Calculated properties

With transition-state theory on optB88-vdW//r²SCAN+rVV10 (no better than guessing on published processes), we obtain for the initial uptake of tetrakis(ethylmethylamido)hafnium after the inhibitor acetic acid (100 Pa; a full layer wherever it stays) on bare Cu(111) vs. a-SiO2 (4.1 OH/nm²) (gas-phase precursor at a pressure of 10 Pa) (remark: r2SCAN+rVV10 missed its lab check on sticking probabilities; first steps on ideal surfaces, not a film's selectivity; one patch of a glass that a learned potential made; the slab has a lower form; this approach missed its lab check on selectivity; uptake on Cu(111) is rough; uptake on SiO2 is rough) a log10 of the ratio of the uptake rate on Cu(111) to that on SiO2 at 150 °C of -24.5.